Simulation summary

Formula  Symmetry  Functional  Remark  Result
W$_{2}$Rh$_{3}$Ir$_{3}$  #187  r2SCAN  -  elastic constant (C11) 599 GPa; elastic constant (C12) 208 GPa; elastic constant (C13) 221 GPa; elastic constant (C33) 639 GPa; elastic constant (C44) 154 GPa
LaFeAs$_{2}$  #51  r2SCAN  -  elastic constant (C11) 154 GPa; elastic constant (C12) 42.3 GPa; elastic constant (C13) 61.3 GPa; elastic constant (C22) 138 GPa; elastic constant (C23) 62.3 GPa; elastic constant (C33) 142 GPa
CaCu$_{3}$O$_{4}$  #223  r2SCAN  -  elastic constant (C11) 325 GPa; elastic constant (C12) 89.9 GPa; elastic constant (C44) 49.7 GPa
Sc$_{6}$CN$_{2}$S$_{3}$  #12  r2SCAN  -  elastic constant (C11) 277 GPa; elastic constant (C12) 77.5 GPa; elastic constant (C13) 76.2 GPa; elastic constant (C22) 279 GPa; elastic constant (C23) 76.7 GPa; elastic constant (C33) 266 GPa
C$_{5}$H$_{6}$S$_{4}$  #15  r2SCAN+rVV10  -  elastic constant (C46) -0.9 GPa
post-perovskite Fe$_{2}$O$_{3}$  #63  r2SCAN+U  elastically unstable  elastic constant (C44) -7.1 GPa; elastic constant (C55) 10.9 GPa; elastic constant (C66) 58.2 GPa
W$_{2}$O$_{3}$(PO$_{4}$)$_{2}$  #11  r2SCAN  -  elastic constant (C44) 38.5 GPa; elastic constant (C55) 44.0 GPa; elastic constant (C66) 36.9 GPa; elastic constant (C15) 14.0 GPa; elastic constant (C25) 16.9 GPa; elastic constant (C35) 25.6 GPa
Ag$_{3}$NbTe$_{4}$  #215  r2SCAN+rVV10  -  elastic constant (C11) 45.2 GPa; elastic constant (C12) 12.4 GPa; elastic constant (C44) 8.6 GPa
Rb$_{2}$Te$_{5}$  #12  r2SCAN+rVV10  -  elastic constant (C46) -4.8 GPa
Li$_{2}$ZnSn  #225  r2SCAN  elastically unstable  elastic constant (C11) 39.6 GPa; elastic constant (C12) 42.7 GPa; elastic constant (C44) 51.5 GPa
TaMnPt$_{2}$  #139  r2SCAN  -  elastic constant (C11) 302 GPa; elastic constant (C12) 187 GPa; elastic constant (C13) 167 GPa; elastic constant (C33) 398 GPa; elastic constant (C44) 137 GPa; elastic constant (C66) 151 GPa
henmilite (Ca2Cu[B(OH)4]2(OH)4)  P-1  r2SCAN  -  elastic constant (C11) 72.0 GPa; elastic constant (C12) 27.0 GPa; elastic constant (C13) 29.4 GPa; elastic constant (C22) 73.2 GPa; elastic constant (C23) 29.8 GPa; elastic constant (C33) 76.7 GPa